First-principles data

Calculations on CH2C(CH2)N adsorbed on Cu(111) with rev-vdW-DF2 yield a shortest bond from adsorbate C to surface Cu of 2.06 Å, a shortest bond from adsorbate N to surface Cu of 1.92 Å, a longest C-H bond length within the adsorbate of 1.10 Å, a longest C-C bond length within the adsorbate of 1.47 Å and a C-N bond length within the adsorbate of 1.36 Å.